Computed values

1. ilmenite-type manganese metastannate (R-3), element: Mn: PBEsol+U+V (U and V by linear response) band gap calculated with PBEsol+U+V 1.62 eV